cesium nitride CsN3 (R-3m) by PET-OMAD-S (machine-learned potential) => single-crystal elastic constant C44 0.57 GPa, Hill-averaged Poisson ratio 0.410, aggregate compressional wave velocity V_P 2.596 km s⁻¹, transverse sound velocity v_t of the polycrystalline aggregate 1.014 km s⁻¹, θ_D^el 114.1 K